Crystal, Space group, Functional, Computed energy band gap [eV]
HfSnS₄, "Imma, no. 74", SCAN, 0.71